a-SiO2 (4.1 OH/nm²), reaction Ru(tmm)(CO)3 → Ru(tmm)(CO)2* + CO (Ru(tmm)(CO)3 = tricarbonyl(trimethylenemethane)ruthenium) at a full inhibitor layer of benzotriazole (bound by benzotriazole + OH* → C6H4N3* + H2O; 2.1 per nm²), less one molecule per cell,, surface cell area 1.45 nm², p = 10 Pa
functional: transition-state theory on r²SCAN+rVV10
remark: not checked against measurements; a lower path may exist; from a constrained structure, not a true saddle; one patch of a glass that a learned potential made; the reference layer relaxed to a lower form; the slab has a lower form; with estimated vibrations
log10 of the site-normalized net reaction rate in s⁻¹ at 150 °C, with competing channels neglected: -19.4
log10 of the site-normalized net reaction rate in s⁻¹ at 250 °C, with competing channels neglected: -16.0
log10 of the site-normalized net reaction rate in s⁻¹ at 350 °C, with competing channels neglected: -13.7